First-principles data

With r2SCAN+rVV10, we obtain for t-ZrO2:Y (P42/nmc) with 6.25% Y on the cation sublattice and 1.56% charge-compensating V_O on the O sublattice (epitaxially strained to the (111) plane of the polar phase at -2% biaxial strain, in its own lowest-energy orientation, single Zr30Y2O63 SQS) (remark: this method missed its lab check) a ΔE vs. polar Pca21 film of -18.2 meV per formula unit.
With r²SCAN, we obtain for antipolar Pbca-HfO2 with 1.56% O-site vacancies that are not charge-compensated (sharing the in-plane lattice of the polar phase's (001) film at +2% biaxial strain, in the orientation where its own energy is lowest, Hf32O63 computational cell) (remark: not checked against measurements) a ΔE vs. polar Pca21 film of -19.5 meV per formula unit.
With PBEsol, we obtain for tetragonal HfO2:Ce (P42/nmc, Ce at 6.25% of cations) (epitaxially strained to the (001) plane of the polar phase at -3% biaxial strain, in its own lowest-energy orientation, single Hf30Ce2O64 SQS) (remark: the same calculation in r2SCAN+rVV10 missed its lab check) a ΔE vs. polar Pca21 film of 25.7 meV per formula unit.
Calculations on O-deficient, Ca-doped monoclinic ZrO2 (P21/c), 3.12% of cation sites holding Ca and 1.56% of O sites empty for charge neutrality (epitaxially strained to the (001) plane of the polar phase at +3% biaxial strain, in its own lowest-energy orientation, single Zr31CaO63 SQS) with PBEsol (remark: not checked against measurements) yield a ΔE vs. polar Pca21 film of -108.0 meV per formula unit.
With r²SCAN, we obtain for antipolar HfO2, orthorhombic, SG 61 (Pbca) (in-plane lattice fixed to the polar phase's (111) plane at -2% biaxial strain, most stable orientation of this phase) (remark: not checked against measurements) a ΔE vs. polar Pca21 film of -23.0 meV per formula unit.
With r2SCAN+rVV10, we obtain for t-Hf0.5Zr0.5O2:Gd (P42/nmc) with 6.25% Gd on the cation sublattice and 1.56% charge-compensating V_O on the O sublattice (epitaxially strained to the (001) plane of the polar phase at +3% biaxial strain, in its own lowest-energy orientation, single Hf15Zr15Gd2O63 SQS) (remark: this method missed its lab check; the tetragonal cell is distorted, and is tetragonal only on average) a ΔE vs. polar Pca21 film of 65.4 meV per formula unit.
Calculations on yttrium-doped Hf0.5Zr0.5O2, antipolar orthorhombic phase (Pbca), 6.25% of cation sites doped, 1.56% of oxygen sites vacant as compensation (epitaxially strained to the (001) plane of the polar phase at +3% biaxial strain, in its own lowest-energy orientation, single Hf15Zr15Y2O63 SQS) with HSE06 on r2SCAN+rVV10 geometries (remark: not checked against measurements) yield a ΔE vs. polar Pca21 film of -12.9 meV per formula unit.
Calculations on polar orthorhombic Hf0.5Zr0.5O2 (space group 29) with cation-site Al at 6.25% and compensating O vacancies on 1.56% of the O sublattice (epitaxially strained to the (001) plane of the polar phase at 0% biaxial strain, in its own lowest-energy orientation, single Hf15Zr15Al2O63 SQS) with r2SCAN+rVV10 (remark: not checked against measurements) yield a ΔE vs. polar Pca21 film of 0.0 meV per formula unit.
Calculations on monoclinic (P21/c) ZrO2 with Gd on 6.25% of the cation sites and compensating vacancies on 1.56% of the O sites (clamped to the polar phase's (001) plane at +1% biaxial strain, in its own lowest orientation, one quasi-random Zr30Gd2O63 cell) with HSE06 on r2SCAN+rVV10 geometries (remark: not checked against measurements) yield a ΔE vs. polar Pca21 film of -46.6 meV per formula unit.
With r²SCAN, we obtain for O-deficient, Mg-doped monoclinic HfO2 (P21/c), 3.12% of cation sites holding Mg and 1.56% of O sites empty for charge neutrality (epitaxially strained to the (111) plane of the polar phase at -2% biaxial strain, in its own lowest-energy orientation, single Hf31MgO63 SQS) (remark: not checked against measurements; the monoclinic phase is strongly distorted) a ΔE vs. polar Pca21 film of -5.8 meV per formula unit.
With HSE06 on r2SCAN+rVV10 geometries, we obtain for polar orthorhombic (Pca21) ZrO2 with Ce on 6.25% of the cation sites (clamped to the polar phase's (111) plane at 0% biaxial strain, in its own lowest orientation, one quasi-random Zr30Ce2O64 cell) (remark: not checked against measurements) a ΔE vs. polar Pca21 film of 0.0 meV per formula unit.
With LDA, we obtain for monoclinic (P21/c) Hf0.5Zr0.5O2 with Ce on 6.25% of the cation sites (clamped to the polar phase's (111) plane at +1% biaxial strain, in its own lowest orientation, one quasi-random Hf15Zr15Ce2O64 cell) (remark: not checked against measurements) a ΔE vs. polar Pca21 film of 29.2 meV per formula unit.
Calculations on tetragonal ZrO2:Ti (P42/nmc, Ti at 6.25% of cations) (epitaxially strained to the (001) plane of the polar phase at -1% biaxial strain, in its own lowest-energy orientation, single Zr30Ti2O64 SQS) with PBEsol (remark: the same calculation in r2SCAN+rVV10 missed its lab check) yield a ΔE vs. polar Pca21 film of 19.9 meV per formula unit.
With r2SCAN+rVV10, we obtain for polar orthorhombic (Pca21) ZrO2 with Sr on 3.12% of the cation sites and compensating vacancies on 1.56% of the O sites (clamped to the polar phase's (001) plane at 0% biaxial strain, in its own lowest orientation, one quasi-random Zr31SrO63 cell) (remark: not checked against measurements) a ΔE vs. polar Pca21 film of 0.0 meV per formula unit.
Calculations on t-HfO2:Ba (P42/nmc) with 3.12% Ba on the cation sublattice and 1.56% charge-compensating V_O on the O sublattice (epitaxially strained to the (111) plane of the polar phase at +3% biaxial strain, in its own lowest-energy orientation, single Hf31BaO63 SQS) with LDA (remark: the same calculation in r2SCAN+rVV10 missed its lab check; the tetragonal cell is distorted, and is tetragonal only on average) yield a ΔE vs. polar Pca21 film of 10.4 meV per formula unit.
Calculations on polar orthorhombic ZrO2 (space group 29) with a cation-site Ge fraction of 6.25% (epitaxially strained to the (001) plane of the polar phase at -3% biaxial strain, in its own lowest-energy orientation, single Zr30Ge2O64 SQS) with HSE06 on r2SCAN+rVV10 geometries (remark: not checked against measurements) yield a ΔE vs. polar Pca21 film of -51.4 meV per formula unit.
With PBEsol, we obtain for t-HfO2:Ca (P42/nmc) with 3.12% Ca on the cation sublattice and 1.56% charge-compensating V_O on the O sublattice (epitaxially strained to the (001) plane of the polar phase at 0% biaxial strain, in its own lowest-energy orientation, single Hf31CaO63 SQS) (remark: the same calculation in r2SCAN+rVV10 missed its lab check) a ΔE vs. polar Pca21 film of 60.4 meV per formula unit.
Calculations on O-deficient, Al-doped monoclinic ZrO2 (P21/c), 6.25% of cation sites holding Al and 1.56% of O sites empty for charge neutrality (epitaxially strained to the (001) plane of the polar phase at 0% biaxial strain, in its own lowest-energy orientation, single Zr30Al2O63 SQS) with r2SCAN+rVV10 (remark: not checked against measurements) yield a ΔE vs. polar Pca21 film of -18.2 meV per formula unit.
Calculations on polar orthorhombic ZrO2 (space group 29) with a cation-site Si fraction of 6.25% (epitaxially strained to the (001) plane of the polar phase at -1% biaxial strain, in its own lowest-energy orientation, single Zr30Si2O64 SQS) with LDA (remark: not checked against measurements) yield a ΔE vs. polar Pca21 film of 0.0 meV per formula unit.
Calculations on the antipolar Pbca phase of HfO2 with 6.25% Ti substitution on the cation sublattice (epitaxially strained to the (111) plane of the polar phase at -1% biaxial strain, in its own lowest-energy orientation, single Hf30Ti2O64 SQS) with PBEsol (remark: not checked against measurements) yield a ΔE vs. polar Pca21 film of -18.9 meV per formula unit.
With HSE06 on r2SCAN+rVV10 geometries, we obtain for the non-polar Pbcn phase of HfO2 with 6.25% of the cations replaced by Al and 1.56% of the O sites vacant for charge compensation (epitaxially strained to the (001) plane of the polar phase at -1% biaxial strain, in its own lowest-energy orientation, single Hf30Al2O63 SQS) (remark: not checked against measurements) a ΔE vs. polar Pca21 film of -18.8 meV per formula unit.
Calculations on polar orthorhombic ZrO2 (space group 29) with cation-site Ba at 3.12% and compensating O vacancies on 1.56% of the O sublattice (epitaxially strained to the (001) plane of the polar phase at -3% biaxial strain, in its own lowest-energy orientation, single Zr31BaO63 SQS) with PBEsol (remark: not checked against measurements) yield a ΔE vs. polar Pca21 film of -57.3 meV per formula unit.
With LDA, we obtain for antipolar Hf0.5Zr0.5O2, orthorhombic, SG 61 (Pbca) (epitaxially strained to the (001) plane of the polar phase at +1% biaxial strain, in its own lowest-energy orientation, single Hf16Zr16O64 SQS) (remark: not checked against measurements) a ΔE vs. polar Pca21 film of -19.1 meV per formula unit.
Calculations on polar orthorhombic (Pca21) Hf0.5Zr0.5O2 with La on 6.25% of the cation sites and compensating vacancies on 1.56% of the O sites (clamped to the polar phase's (001) plane at +1% biaxial strain, in its own lowest orientation, one quasi-random Hf15Zr15La2O63 cell) with HSE06 on r2SCAN+rVV10 geometries (remark: not checked against measurements) yield a ΔE vs. polar Pca21 film of -4.1 meV per formula unit.
Calculations on titanium-doped Hf0.5Zr0.5O2, monoclinic P21/c polymorph, 6.25% cation-site doping (epitaxially strained to the (001) plane of the polar phase at +2% biaxial strain, in its own lowest-energy orientation, single Hf15Zr15Ti2O64 SQS) with r²SCAN (remark: not checked against measurements) yield a ΔE vs. polar Pca21 film of -84.1 meV per formula unit.
With PBEsol, we obtain for polar orthorhombic Hf0.5Zr0.5O2 (space group 29) with cation-site Ca at 3.12% and compensating O vacancies on 1.56% of the O sublattice (epitaxially strained to the (111) plane of the polar phase at -2% biaxial strain, in its own lowest-energy orientation, single Zr16Hf15CaO63 SQS) (remark: not checked against measurements) a ΔE vs. polar Pca21 film of 0.0 meV per formula unit.
With PBEsol, we obtain for the antipolar Pbca phase of HfO2 with 6.25% Si substitution on the cation sublattice (epitaxially strained to the (111) plane of the polar phase at 0% biaxial strain, in its own lowest-energy orientation, single Hf30Si2O64 SQS) (remark: not checked against measurements) a ΔE vs. polar Pca21 film of 18.0 meV per formula unit.
Calculations on t-Hf0.5Zr0.5O2:Mg (P42/nmc) with 3.12% Mg on the cation sublattice and 1.56% charge-compensating V_O on the O sublattice (epitaxially strained to the (001) plane of the polar phase at 0% biaxial strain, in its own lowest-energy orientation, single Zr16Hf15MgO63 SQS) with r²SCAN (remark: the same calculation in r2SCAN+rVV10 missed its lab check) yield a ΔE vs. polar Pca21 film of 45.4 meV per formula unit.
With LDA, we obtain for ZrO2 in the polar orthorhombic Pca2_1 phase (in-plane lattice fixed to the polar phase's (111) plane at -1% biaxial strain, most stable orientation of this phase) (remark: not checked against measurements) a ΔE vs. polar Pca21 film of -0.1 meV per formula unit.
Calculations on polar orthorhombic (Pca21) HfO2 with Sr on 3.12% of the cation sites and compensating vacancies on 1.56% of the O sites (clamped to the polar phase's (001) plane at -2% biaxial strain, in its own lowest orientation, one quasi-random Hf31SrO63 cell) with r²SCAN (remark: not checked against measurements) yield a ΔE vs. polar Pca21 film of -23.3 meV per formula unit.
With PBEsol, we obtain for monoclinic (P21/c) Hf0.5Zr0.5O2 with Sc on 6.25% of the cation sites and compensating vacancies on 1.56% of the O sites (clamped to the polar phase's (111) plane at +1% biaxial strain, in its own lowest orientation, one quasi-random Hf15Zr15Sc2O63 cell) (remark: not checked against measurements) a ΔE vs. polar Pca21 film of 20.8 meV per formula unit.
Calculations on Pca2₁ HfO2 with an uncompensated oxygen-vacancy concentration of 3.12% of the O sublattice (sharing the in-plane lattice of the polar phase's (111) film at -2% biaxial strain, in the orientation where its own energy is lowest, Hf32O62 computational cell) with r²SCAN (remark: not checked against measurements) yield a ΔE vs. polar Pca21 film of -0.4 meV per formula unit.